First-principles data

Compound & Space group & Functional & Remark & Result & experiment \\
\hline
Sr$_2$PdAu$_3$Bi$_4$ intermetallic & No. 115 & r2SCAN+rVV10 & - & reflectance (λ = 450 nm) 48 %; reflectance (λ = 550 nm) 49 %; reflectance (λ = 633 nm) 50 %; reflectance (λ = 650 nm) 51 % & - \\
Pr$_2$NiCoO$_6$ (praseodymium nickel cobalt oxide) & No. 148 & HSE06 hybrid DFT & 4f levels left out & calculated energy band gap 1.33 eV & - \\
SrZn5Ga7 & Imm2 & r2SCAN meta-GGA & - & plasma frequency 6.30 eV; rms band velocity at the Fermi level 9.41 ×10⁵ m/s; product of electrical resistivity ρ and carrier mean free path λ 12.5 ×10⁻¹⁶ Ω m²; plasma frequency along the direction where it is lowest 6.08 eV; ω$_p$,max 6.50 eV; resistivity × MFP along the best axis 11.6 ×10⁻¹⁶ Ω m² & - \\
CrSnS2 & Cm & r2SCAN+rVV10 & - & maximum integrated spin magnetization within an atomic sphere 2.64 μB & - \\
Sr2BiInTe5 & Cmc21 & r2SCAN+rVV10 shifted to the HSE06 gap & - & calculated offset of the absorption onset above the band gap 0.32 eV; direct absorption edge (α = 10 μm⁻¹) 2.14 eV; optical absorption coefficient for vertical transitions at a wavelength of 589 nm 8.5 per μm; limiting efficiency of a 0.5-micrometre-thick solar cell based on the direct absorption spectrum 23.9 % & - \\
Ca$_2$CoIr$_2$ intermetallic & No. 71 & r2SCAN meta-GGA & - & resistivity–mean free path product along the worst axis 95.5 ×10⁻¹⁶ Ω m² & - \\
CsNdO$_2$ (cesium neodymium oxide) & No. 194 & r2SCAN meta-GGA & - & ⟨q$_{Bader}$⟩(Cs) 0.78 e; ⟨q$_{Bader}$⟩(Nd) 2.12 e; ⟨q$_{Bader}$⟩(O) -1.45 e & - \\
84R-SiC & - & r2SCAN meta-GGA & - & formation energy -0.30 eV/atom & SiC (phase not stated): formation enthalpy = -67 kJ/mol (298 K) \\